First-principles data

Crystal  System  Functional  Remark  d_min(W-W) in the cluster [Å]  Shortest interatomic distance to Ti in the surface [Å]  net atomic charge summed over the cluster, Bader method [e]  Hirshfeld net spin population N↑ − N↓ of the cluster [Bohr magnetons]  Cluster–substrate binding energy excluding the relaxation of the detached cluster (positive = bound) [eV]
W6 cluster adsorbed on the bare TiN(111) surface with Ti termination  lowest flat-lying form  GGA-PBEsol  the slab's magnetism may be an artefact  2.36  2.49  -3.22  0.0  20.54